compound & symmetry & case & method & remark & result \\
\hline
As2 Ba3 Be3 H3 P1 & R3, rhombohedral & biaxially strained by +2.4% in the (10-10) plane & r2SCAN & doubtful & conduction-band effective mass 0.79 m_e \\
In11 Ti5 & P4mm, tetragonal & - & PET-OMAD-S (machine-learned potential) & without LO-TO splitting & ω_max(Γ) 245 cm^-1 \\
Pb1 S3 Se2 Zn4 & C2/m, monoclinic & - & HSE06 & - & theoretical E_gap 0.67 eV \\
LaOH & R-3m & - & RS-DDH & - & theoretical E_gap 4.62 eV \\
Al6 As6 Ga1 N1 & Cm, monoclinic & uniaxial strain ∥ [100]: +1.2% & PBEsol & - & mean atomic volume 20.6 Å3/atom \\
CaMgPb2P4 & I-4 & - & PBEsol & - & theoretical minimum direct energy gap 0.502 eV \\
Lu1 Nb1 O4 & I4_1/amd, tetragonal & - & r2SCAN & - & hole effective mass (harmonic mean over directions) 1.485 m_e; median photon energy hν for optical transitions 8.745 eV \\
Al1 La2 O6 Sc1 & I4/m, tetragonal & - & HSE06 & - & theoretical minimum direct energy gap 4.950 eV; median photon energy hν for optical transitions 10.42 eV \\